## willemite-II Si3N4, substitutional vanadium on the Si site, 1 in 12
SCAN results
M_tot per cell: 1 Bohr magnetons
maximum spin magnetic moment on a single atom: 0.990 Bohr magnetons

## NZP-type CaTi4P6O24, neutral native Ti interstitial (Ti_i), 35-atom cell
DFT-r2SCAN results
remark: doubtful
M_tot per cell: 0.377 Bohr magnetons
maximum spin magnetic moment on a single atom: 1.526 Bohr magnetons

## OsSb2 [Pnnm], Ta substituting for Os, 1 in 8
DFT-PBEsol results
remark: doubtful: the moment doesn't fit the electron count, so bands are partly filled on this k-mesh
M_tot per cell: 0.674 Bohr magnetons
maximum spin magnetic moment on a single atom: 0.251 Bohr magnetons

## Mo2S2SeTe [P3m1], neutral Mo vacancy (next to 3 S and 3 Se), 24-atom cell
r2SCAN+D3(BJ) results
remark: doubtful
M_tot per cell: 0.443 Bohr magnetons
maximum spin magnetic moment on a single atom: 0.218 Bohr magnetons

## Ba2LaNbO6 [C2/m], neutral La vacancy, 40-atom cell
r2SCAN+D3(BJ)-ATM results
M_tot per cell: 3 Bohr magnetons
maximum spin magnetic moment on a single atom: 0.597 Bohr magnetons

## As1 In3 P1 Sb1 [#44], substitutional Si on the Sb site (Si_Sb), 1 in 5
DFT-PBEsol results
remark: doubtful
M_tot per cell: 0.230 Bohr magnetons
maximum spin magnetic moment on a single atom: 0.019 Bohr magnetons

## Al1 B1 N2 [#115], substitutional C on the N site (C_N), 1 in 16
DFT-PBE results
M_tot per cell: 1 Bohr magnetons
maximum spin magnetic moment on a single atom: 0.625 Bohr magnetons

## cubic SrTiO3 [#221], neutral native O interstitial (O_i), 40-atom cell
DFT-r2SCAN results
M_tot per cell: 2 Bohr magnetons
maximum spin magnetic moment on a single atom: 1.184 Bohr magnetons

## CsLi2Cl3 [Cmcm], Cd substituting for Li, 1 in 8
mBJ results
M_tot per cell: 1 Bohr magnetons
maximum spin magnetic moment on a single atom: 0.310 Bohr magnetons

## Li3 O6 Sb1 Zn2 [#12], neutral Li on the Zn site (Li_Zn), 36-atom cell
DFT-PBE results
remark: doubtful: the moment doesn't fit the electron count, so bands are partly filled on this k-mesh
M_tot per cell: 0.846 Bohr magnetons
maximum spin magnetic moment on a single atom: 0.044 Bohr magnetons

## BaTiO3 [Amm2], neutral Ti vacancy, under +2.4% of biaxial strain in the (001) plane, 30-atom cell
RPBE results
M_tot per cell: 4 Bohr magnetons
maximum spin magnetic moment on a single atom: 0.389 Bohr magnetons

## Na1 O2 Sc1 [#166], substitutional Pb on the Na site (Pb_Na), under +4.5% of biaxial strain in the (0001) plane, 1 in 7
DFT-PBE results
M_tot per cell: 1 Bohr magnetons
maximum spin magnetic moment on a single atom: 0.096 Bohr magnetons

## C3 Pb1 Si2 [#186], substitutional B on the C site (B_C) (next to 1 Si), 1 in 18
WC results
remark: doubtful
M_tot per cell: 0.170 Bohr magnetons
maximum spin magnetic moment on a single atom: 0.041 Bohr magnetons

## beta-K2CO3 [C2/c], B substituting for C, 8.33% B
DFT-PBEsol results
M_tot per cell: 0.997 Bohr magnetons
maximum spin magnetic moment on a single atom: 0.185 Bohr magnetons

## Al6 O1 [#166], substitutional N on the O site (N_O), 1 in 4
DFT-HSE06 results
remark: doubtful
M_tot per cell: 0.016 Bohr magnetons
maximum spin magnetic moment on a single atom: 0.000 Bohr magnetons

## Co3 O8 Zn2 [#186], substitutional Mg on the Zn site (Mg_Zn) (4-fold site), 1 in 4
DFT-PBEsol results
M_tot per cell: 6 Bohr magnetons
maximum spin magnetic moment on a single atom: 0.637 Bohr magnetons

## Hf1 O4 Sn1 [#65], substitutional Bi on the Sn site (Bi_Sn), under +3% of biaxial strain in the (001) plane ({001} on the underlying tetragonal axes), 1 in 4
DFT-PBEsol results
remark: doubtful
M_tot per cell: 0.182 Bohr magnetons
maximum spin magnetic moment on a single atom: 0.035 Bohr magnetons

## MgZnO2 [R-3m], neutral Zn vacancy, 32-atom cell
PBE+U results
M_tot per cell: 2 Bohr magnetons
maximum spin magnetic moment on a single atom: 0.275 Bohr magnetons

## Al1 F7 Na2 Ni1 [#74], neutral interstitial Li (Li_i), 44-atom cell
DFT-PBEsol results
M_tot per cell: 7 Bohr magnetons
maximum spin magnetic moment on a single atom: 1.506 Bohr magnetons

## Br1 Cl2 Li3 [#12], substitutional S on the Br site (S_Br), 1 in 5
DFT-PBEsol results
remark: doubtful: it relaxed to a cell whose proportions differ from the given one's by over 8%
M_tot per cell: 1 Bohr magnetons
maximum spin magnetic moment on a single atom: 0.370 Bohr magnetons

## MgZn3S4 [Pmm2], P substituting for S (next to 2 Mg and 2 Zn), under +3% of biaxial strain in the (001) plane, 25% P
DFT-PBE results
remark: doubtful
M_tot per cell: 0.183 Bohr magnetons
maximum spin magnetic moment on a single atom: 0.067 Bohr magnetons

## In1 Li1 Se2 [#33], neutral Li on the In site (Li_In), 32-atom cell
DFT-PBE results
remark: doubtful: the moment doesn't fit the electron count, so bands are partly filled on this k-mesh
M_tot per cell: 1.242 Bohr magnetons
maximum spin magnetic moment on a single atom: 0.107 Bohr magnetons

## Al3 Ga2 P5 [#8], neutral Ga-site vacancy (V_Ga) (site 1 of 2), 30-atom cell
DFT (LDA) results
remark: doubtful: the moment doesn't fit the electron count, so bands are partly filled on this k-mesh
M_tot per cell: 1.205 Bohr magnetons
maximum spin magnetic moment on a single atom: 0.144 Bohr magnetons

## Ge3 Si5 [#38], neutral Ge-site vacancy (V_Ge) (site 1 of 2), under +4.5% of biaxial strain in the (001) plane, 32-atom cell
DFT (LDA) results
M_tot per cell: 0.004 Bohr magnetons
maximum spin magnetic moment on a single atom: 0.000 Bohr magnetons